* GaPtSr in No. 198: r2SCAN atomic volume 25.1 Å3/atom
* La3FeGaS7 in P63, no spin: HSE06 calculated band gap 2.95 eV
* Au6InSn in No. 187: LDA (remark: doubtful: it includes the strain energy of another functional's geometry) heat of formation -0.09 eV per atom
* AsGaHNa in No. 186: HSE06 absorption edge at α = 10 μm⁻¹ 2.867 eV, reflectance at 589 nm 24.27 %, n at 589 nm 2.942, k (589 nm) 0.002, n at 193 nm 1.962, k (193 nm) 1.787
* Co3Ga2GeSn in No. 15, spin polarization neglected: HSE12s (remark: doubtful: it includes the strain energy of another functional's geometry) total energy with respect to the ferromagnetically initialised solution 864.9 meV per Co atom
* stannite Cu2HgSnSe4 in I-42m: HSE06 calculated band gap 0.31 eV; vs lab value: band gap 0.17 eV (stannite, 300 K, direct)
* CPb8Si7 in No. 160: PET-OMat-S (machine-learned potential) elastic modulus C44 12.81 GPa, Poisson's ratio ν_H in the Hill approximation 0.342, longitudinal wave speed c_L in a polycrystal 3.120 km s⁻¹, transverse wave speed c_T in a polycrystalline solid 1.530 km s⁻¹, Debye temperature Θ_D from the average sound velocity 166.0 K
* Cr2CuPt9 in No. 139, ordering with I4/mmm symmetry, 67% of pairs unlike: MACE-MPA-0 (machine-learned potential) heat of formation -0.21 eV per atom